Simulation summary

We ran GGA-PBEsol on the (010) surface of BaAg2Te2 (Pnma) (4.6 Å film) and found that its EA is 3.06 eV.
We ran r²SCAN on the (11-20) surface of RbLiSnCl6 (P312) (13.0 Å film) and found that its EA is 4.88 eV.
We ran r²SCAN+D3(BJ)-ATM on the (11-20) surface of trigonal SrBeSbH (P3m1) (t_film = 4.2 Å) and found that its EA is 2.77 eV.
When the (0 1 0) surface of monoclinic Ag2TeS3 (Cc) (t_film = 11.4 Å) is calculated with HSE, the EA is 3.25 eV.
We ran rev-vdW-DF2 on a 2D sheet of monoclinic Ga6Te2Se3S (Cm) (1 ML) (remark: doubtful) and found that its EA is 4.07 eV.
We ran GGA-PBEsol on the (11-20) surface of CaCu2S2 (P-3m1) (3.8 Å film) and found that its EA is 2.60 eV.
We ran HSE on the (1 1 0) surface of tetragonal AgAlO2 (I-42d) (t_film = 5.2 Å) and found that its EA is 3.70 eV.
When the (11-20) surface of rhombohedral KAcSeTe (R3m) (t_film = 7.0 Å) is calculated with r²SCAN, the EA is 2.33 eV.
We ran r²SCAN+rVV10 on the (11-20) surface of Ca2AsI (R-3m) (4.3 Å film) and found that its EA is 2.29 eV.
When the (0 1 0) surface of monoclinic Ag2GeTe3 (Cc) (t_film = 6.7 Å) is calculated with r²SCAN, the EA is 4.95 eV.
We ran r²SCAN on the (1 0 0) surface of tetragonal BaPb2F5I (P4/nmm) (t_film = 6.0 Å) and found that its EA is 3.09 eV.
We ran GGA-PBEsol on the (11-20) surface of trigonal AcCuTeO6 (P312) (t_film = 5.2 Å) and found that its EA is 5.57 eV.